{"formula": "CoO10P2V2", "sg": "P21/c, #14", "xc": "PBE+U", "ΔEf [eV/atom]": -2.49}